Calculated properties

Formula	System	Functional	Remark	Result
amorphous InGaZnO4 (quenching rate = 270 K/ps) with one O atom replaced by N	O site coordinated by one Ga (1.83 Å), one Zn (2.02 Å) and two In (2.14, 2.21 Å) in the pristine host	HSE06 (relaxed in HSE06)	a learned potential made the glass; not checked against measurements, and a related check on crystals missed; one site in one model	(+/0) CTL below the CBM 1.23 eV; (0/-) CTL below the CBM 1.26 eV; (+/-) CTL above the VBM 1.43 eV; (+/0) CTL above the VBM 1.45 eV; (0/-) CTL above the VBM 1.42 eV
(O2)_i in a-InGaO (In:Ga = 1:1)	at a void-edge site hosting molecular O2 (S = 1) at q = 0, neither O coordinated to a metal	HSE06 (relaxed in HSE06)	a learned potential made the glass; not checked against measurements, and a related check on crystals missed; one site in one model	(0/2-) CTL below the CBM 0.77 eV; (0/-) CTL below the CBM 0.70 eV; (-/2-) CTL below the CBM 0.83 eV
selenium adatom on free-standing monolayer hexagonal BN	-	rev-vdW-DF2	the conduction band edge is a weakly bound state; such values missed their lab check	(0/-) CTL below the CBM 1.37 eV
a-In-Ga-O (In:Ga = 1:5) containing an O_i defect	at the position where it settles into a peroxide moiety at charge 0, one O bridging Ga atoms at 1.99 and 2.07 Å, the other bridging Ga atoms at 1.88 and 2.34 Å	DD-PBE0	a learned potential made the glass; not checked against measurements, and a related check on crystals missed; one site in one model	(0/2-) CTL below the CBM 2.45 eV; (0/2-) CTL above the VBM 1.89 eV
F on O's site in amorphous In-Zn oxide (In:Zn = 1:1)	mean over sites	r2SCAN	a learned potential made the glass; not checked against measurements; some sites trap no further electrons; some of its traps are shallow in r2SCAN, and may ionise in a larger cell	(+/-) CTL below the CBM -1.28 eV
interstitial O in amorphous In-Ga-Zn oxide (In:Ga:Zn = 4:1:1)	at a site where it rests at charge 0 as a peroxide ion, with O bonded to In at 2.10 Å, In at 2.37 Å, and O bonded to In at 2.23 Å, In at 2.28 Å	HISS	a learned potential made the glass; not checked against measurements, and a related check on crystals missed; a single hole may be bound too weakly; one site in one model; a lower form of another sort isn't counted	(0/-) CTL below the CBM 0.76 eV; (-/2-) CTL below the CBM 1.86 eV; (0/-) CTL above the VBM 2.43 eV; (-/2-) CTL above the VBM 1.33 eV
N on O's site in amorphous In-Ga-Zn oxide (In:Ga:Zn = 2:1:1)	at an O site originally bonded to Zn at 1.99 Å, Zn at 2.02 Å, In at 2.15 Å, In at 2.17 Å	HSE06 (relaxed in HSE06)	a learned potential made the glass; not checked against measurements, and a related check on crystals missed; one site in one model	(+/0) CTL below the CBM 1.46 eV; (0/-) CTL below the CBM 0.99 eV; (+/-) CTL above the VBM 1.17 eV; (+/0) CTL above the VBM 0.93 eV; (0/-) CTL above the VBM 1.40 eV
interstitial O in amorphous Ga2O3	at a site where it rests at charge 0 as a peroxide ion, with O bonded to Ga at 2.07 Å, Ga at 2.08 Å, and O bonded to Ga at 1.92 Å, Ga at 1.96 Å	HSE06 (relaxed in HSE06)	a learned potential made the glass; not checked against measurements, and a related check on crystals missed; one site in one model	(0/-) CTL below the CBM 1.16 eV; (-/2-) CTL below the CBM 1.85 eV; (0/2-) CTL above the VBM 1.95 eV; (0/-) CTL above the VBM 2.29 eV; (-/2-) CTL above the VBM 1.60 eV
amorphous gallium zinc oxide (5:1 Ga:Zn) with one O replaced by Cl	at an O site with original Ga–O bond lengths of 1.87, 1.93 and 1.95 Å	HSE06 (relaxed in HSE06)	a learned potential made the glass; not checked against measurements; one site in one model; includes a lasting rearrangement of the glass	(+/-) CTL below the CBM 0.01 eV
amorphous gallium zinc oxide (1:5 Ga:Zn) with one O replaced by Cl	site: O, original bonds: O–Ga 1.80 Å, O–Ga 1.82 Å, O–Zn 1.96 Å	HISS	a learned potential made the glass; not checked against measurements; one site in one model; the ion has left its site, so it's more like an interstitial near a neutral vacancy; includes a lasting rearrangement of the glass	(+/-) CTL below the CBM 0.46 eV
O interstitial in amorphous In-Ga-Zn-O (In:Ga:Zn = 2:3:1)	site hosting a peroxide anion at net defect charge 0, cation–O distances 1.94 Å (Ga) and 2.12 Å (In) for one atom, 2.00 Å (Ga) and 2.61 Å (In) for the other	DD-PBE0	a learned potential made the glass; not checked against measurements, and a related check on crystals missed; one site in one model; includes a lasting rearrangement of the glass	(0/2-) CTL below the CBM 1.92 eV; (0/2-) CTL above the VBM 1.69 eV
interstitial O in amorphous In-Ga oxide (In:Ga = 1:2)	at a site where it rests at charge 0 as a peroxide ion, with O bonded to Ga at 1.95 Å, In at 2.20 Å, and O bonded to Ga at 2.02 Å, In at 2.17 Å	DD-PBE0	a learned potential made the glass; not checked against measurements, and a related check on crystals missed; a single hole may be bound too weakly; one site in one model	(0/-) CTL below the CBM 1.15 eV; (-/2-) CTL below the CBM 1.82 eV; (0/-) CTL above the VBM 2.77 eV; (-/2-) CTL above the VBM 2.11 eV
a-In-Ga-O (In:Ga = 2:1) containing an H_i defect	simulation cell of 180 atoms, sample ID 1	r2SCAN	a learned potential made the glass; not checked against measurements; the RPA puts such levels lower in energy	(+1/-1) transition level below the conduction band minimum (most stable site for each charge state, hydride only for charge -1) -1.38 eV; thermodynamic (+1/-1) level measured downwards from the conduction band minimum, with the site optimized separately for each charge state -0.96 eV
interstitial O in amorphous In-Ga oxide (In:Ga = 3:1)	at a site where it rests at charge 0 as a peroxide ion, with O bonded to Ga at 1.96 Å, In at 2.20 Å, and O bonded to Ga at 1.88 Å, In at 2.56 Å	DD-PBE0	a learned potential made the glass; not checked against measurements, and a related check on crystals missed; one site in one model	(0/2-) CTL below the CBM 0.99 eV; (0/2-) CTL above the VBM 2.02 eV
substitutional fluorine impurity (F_O) in amorphous In-Ga-Zn-O of composition In:Ga:Zn = 3:1:2	O site originally coordinated by Ga (1.95 Å) and three In (2.08, 2.19 and 2.27 Å)	r2SCAN	a learned potential made the glass; not checked against measurements; one site in one model; in a larger cell the conduction band may take its electrons	(+/-) CTL below the CBM -0.44 eV
amorphous indium zinc oxide (1:3 In:Zn) with one O replaced by N	O site with initial bond lengths O–In = 2.08, 2.11, 2.35 Å and O–Zn = 2.15 Å	r2SCAN	a learned potential made the glass; not checked against measurements, and a related check on crystals missed; the RPA puts such levels lower in energy; one site in one model	(+/-) CTL below the CBM -0.32 eV
an interstitial O2 molecule in amorphous Ga-Zn oxide (Ga:Zn = 2:1)	at a site beside a void where it rests at charge 0 as a triplet O2 molecule, with O bonded to Zn at 2.44 Å, and O bonded to no metal	DD-PBE0	a learned potential made the glass; not checked against measurements, and a related check on crystals missed; one site in one model	(0/2-) CTL below the CBM 1.37 eV; (0/-) CTL below the CBM 1.45 eV; (-/2-) CTL below the CBM 1.28 eV
F on O's site in amorphous In-Zn oxide (In:Zn = 5:1)	at an O site originally bonded to Zn at 1.93 Å, In at 2.10 Å, In at 2.14 Å	HSE06 (relaxed in HSE06)	a learned potential made the glass; not checked against measurements; one site in one model; the ion has left its site, so it's more like an interstitial near a neutral vacancy; includes a lasting rearrangement of the glass	(+/-) CTL below the CBM -1.23 eV
O interstitial in amorphous In-Ga-Zn-O (In:Ga:Zn = 1:3:6)	at the position where it settles into a peroxide moiety at charge 0, one O bridging Zn atoms at 1.96 and 1.98 Å, the other bridging Zn atoms at 2.01 and 2.07 Å	DD-PBE0	a learned potential made the glass; not checked against measurements, and a related check on crystals missed; a single hole may be bound too weakly; one site in one model	(-/2-) CTL below the CBM 1.89 eV; (-/2-) CTL above the VBM 1.91 eV
Cl on O's site in amorphous In-Zn oxide (In:Zn = 2:1)	at an O site originally bonded to In at 2.05 Å, In at 2.10 Å, In at 2.20 Å, In at 2.34 Å	DD-PBE0	a learned potential made the glass; not checked against measurements; one site in one model; includes a lasting rearrangement of the glass	(+/-) CTL below the CBM -1.32 eV
a-Ga-Zn-O (Ga:Zn = 1:1) containing an H_i defect	simulation cell of 162 atoms, sample ID 3	HSE06 (relaxed in HSE06)	a learned potential made the glass; not checked against measurements; the RPA puts such levels lower in energy	(+1/-1) transition level below the conduction band minimum (most stable site for each charge state, hydride only for charge -1) -0.03 eV; thermodynamic (+1/-1) level measured downwards from the conduction band minimum, with the site optimized separately for each charge state -0.03 eV